Computed values

Y6MoO12 (R-3); DFT (r2SCAN); ρ 5.33 g/cc; formation energy ΔE_cp relative to the most competing phases -1 meV atom⁻¹; energy of cohesion 6.95 eV/atom
K2NaAlH6 (Fm-3m); DFT (r2SCAN); ρ 1.72 g/cc; formation energy ΔE_cp relative to the most competing phases -31 meV atom⁻¹; energy of cohesion 2.39 eV/atom